First-principles data

According to HSE06 ΔSCF on r2SCAN geometries, a Ga atom (with a share of the trapped electrons; neighbours O at 1.92, 1.95 and 1.97 Å; H at 1.95 Å; nearest metal Ga at 2.48 Å; 1.46 Å from the defect) at an O vacancy holding one H (charge -1; as H on metal; the missing O was bonded to 3 Ga; nearest metals Ga at 1.5 Å, Ga at 1.8 Å, Ga at 2.2 Å, Ga at 3.3 Å and Ga at 3.4 Å) in Ga2O3 with an amorphous structure (remark: not checked against measurements; a learned potential made the glass; metals trap two of the electrons; without the cell's charged background, about 0.2 eV higher per unit of positive charge) has a core-electron binding energy shift ΔCEBE of Ga 2p from the Ga mean in the defect-free film of -0.48 eV.